Calculated properties

- Pca2₁ HfO2 with 12.5% Lu on cation sites, compensated by vacancies on 3.12% of O sites, fully relaxed Hf28Lu4O62 supercell, one special quasi-random structure: DFT-r2SCAN one third of the trace of the static dielectric tensor at fixed strain 22.1, static dielectric constant for E ∥ a (long axis), clamped cell 19.1, ε_b at fixed strain (static) 22.6, static dielectric constant parallel to the polarization axis c at constant strain 24.6